Simulation summary

compound  space group  case  theory  remark  highest optical phonon frequency at Γ [cm-1]
ordered AlAs0.5Sb0.5  #156  -  GGA-PBE  without LO-TO splitting  344
HfTiS4  P21/m  -  MACE-MPA-0 (machine-learned potential)  without LO-TO splitting  326
WC-type NbN  -  under biaxial strain of +0.5% in the (0001) plane  GGA-PBE  without LO-TO splitting  515
LaSi2  #213  -  PET-OMat-S (machine-learned potential)  without LO-TO splitting  408
ordered Sc0.5Al0.5N  #12  -  GGA-PBEsol  without LO-TO splitting  712
AgSn8Sb  #21  -  MACE-MPA-0 (machine-learned potential)  without LO-TO splitting  123
La2ScTiO6  #123  -  PET-OMat-S (machine-learned potential)  without LO-TO splitting  707
Zr2CO  #166  -  SevenNet-l3i5 (machine-learned potential)  without LO-TO splitting  557